Compound & Symmetry & System & Method & Remark & Result \\
\hline
Co2Fe6NiPd3 & P4mm, tetragonal & - & EAM (force field) & doubtful: it relaxed to a cell whose proportions differ from the given one's by over 8% & K0 142 GPa \\
Ag6Al5 & Cm, monoclinic & germanium-for-aluminum substitution (GeAl) (next to 4 Ag and 8 Al), 1/15 substitution & LDA & - & density of electronic states g(E) within roughly 0.4 eV on either side of the Fermi level 0.317 states/eV per atom \\